We ran DFT (LDA) on ZnPt₂TiLa in I4̄m2 and found that its density of states within about 0.2 eV of the Fermi energy is 1.055 states/eV per atom.
When Ta₂BaP₂ in I4/mmm is calculated with SOGGA11, the heat of formation is -0.9 eV atom⁻¹.
We ran DFT-PBEsol on Ta₂VTiO₈ in Imm2 and found that its theoretical VBM–CBM gap is 0.0 eV.
We ran DFT-r2SCAN on Al₂RbKTe₄ in P2/m and found that its frequency of the lowest Γ-point optical mode (negative values denote imaginary frequencies) is 28.15 cm^-1, its one-third of the trace of the high-frequency dielectric tensor is 4.654 and its directionally averaged long-wavelength refractive index is 2.157.
We ran DFT-r2SCAN on RhCu in P4/mmm and found that its net magnetization is 0.5 μB/atom.
We ran DFT-PBEsol on ScGe₂SbS₅ in Cm (remark: without LO-TO splitting) and found that its top zone-centre optical mode is 289 cm^-1.
We ran B3PW91 on InK₂CsCl₆ in R3 (-1% isotropic strain within the (0001) plane) and found that its theoretical VBM–CBM gap is 5.5 eV.
We ran DFT (LDA) on In3Ga2As5 in R3m and found that its volume is 25 A^3/atom.